DFT results

* Ti3In2Se6 [C2/m]: DFT-HSE06 (remark: doubtful: it includes the strain energy of another functional's geometry) formation energy -1.01 eV per atom
* TaW3Se8 [Pmm2]: MACE-MPA-0 (machine-learned potential) (remark: doubtful: it includes the strain energy of another functional's geometry) formation energy -0.62 eV per atom